First-principles data

When Sc$_{6}$Ru$_{5}$ (#71) is calculated with r2SCAN meta-GGA, the interband ε$_{2}$ averaged over 800–2500 nm is 34.
When Sc$_{4}$SiPSe$_{2}$ (#10) is calculated with r2SCAN meta-GGA, the interband ε$_{2}$ averaged over 800–2500 nm is 5.4.
We ran r2SCAN meta-GGA on Ta$_{2}$NiAl (#99) and found that its interband ε$_{2}$ averaged over 800–2500 nm is 45.
We ran r2SCAN meta-GGA on RhPd5Zn6 (Cmmm) and found that its interband ε$_{2}$ averaged over 800–2500 nm is 22.
We ran r2SCAN meta-GGA on TaNb5C4 (C2/m) and found that its interband ε$_{2}$ averaged over 800–2500 nm is 35.
When La$_{3}$YIr$_{8}$ (#160) is calculated with r2SCAN meta-GGA, the interband ε$_{2}$ averaged over 800–2500 nm is 63.
When BaIr$_{2}$GaP (#107) is calculated with r2SCAN meta-GGA, the interband ε$_{2}$ averaged over 800–2500 nm is 17.
We ran r2SCAN meta-GGA on Ti$_{2}$CN (#166) and found that its interband ε$_{2}$ averaged over 800–2500 nm is 4.8.
We ran r2SCAN meta-GGA on La$_{2}$Al$_{2}$Ge$_{3}$ (#12) and found that its interband ε$_{2}$ averaged over 800–2500 nm is 18.
We ran r2SCAN meta-GGA on Y$_{2}$Fe$_{5}$B$_{4}$ (#69) and found that its interband ε$_{2}$ averaged over 800–2500 nm is 31.
When Hf$_{2}$SnP (#160) is calculated with r2SCAN meta-GGA, the interband ε$_{2}$ averaged over 800–2500 nm is 27.
When Zr2TaGe2 (P4/mbm) is calculated with r2SCAN meta-GGA, the interband ε$_{2}$ averaged over 800–2500 nm is 30.
When Nb5GeB2 (I4/mcm) is calculated with r2SCAN meta-GGA, the interband ε$_{2}$ averaged over 800–2500 nm is 38.
We ran r2SCAN meta-GGA on La$_{2}$Ir$_{2}$Ga (#71) and found that its interband ε$_{2}$ averaged over 800–2500 nm is 32.
We ran r2SCAN+rVV10 on YZrSb (#129) and found that its interband ε$_{2}$ averaged over 800–2500 nm is 23.
When SrCo$_{2}$Sb$_{2}$ (#139) is calculated with r2SCAN meta-GGA, the interband ε$_{2}$ averaged over 800–2500 nm is 17.